First-principles data

With PBEsol, we obtain for O6 Sn1 Sr2 Ti1 (Pmm2, orthorhombic) (under 5 GPa) (remark: doubtful) an effective mass of electrons of 0.84 m_e.
With PBEsol, we obtain for Hf1 O6 Pb2 Sn1 (I4mm, tetragonal) (under 6 GPa) a volume per atom of 13.4 Å³/atom.
With MS2, we obtain for CsCl (Pm-3m) (-1.5% biaxial strain in the (110) plane) a lowest optical phonon frequency at Γ (imaginary shown as negative) of 88.97 cm-1.
Calculations on Bi1 O3 Tl1 (Pbcm, orthorhombic) (cell parameters taken from TlVO3) with PBEsol yield a lowest optical phonon frequency at Γ (imaginary shown as negative) of -169.0 cm-1.